Calculated properties

We ran ωB97M-V//ωB97X-D3(BJ) on the gas-phase dissociative ionization e⁻ + TeEtCl → TeCl⁺ + C2H5 + 2 e⁻ (remark: not checked against measurements) and found that its reaction threshold energy from thermochemistry at 0 K is 11.04 eV.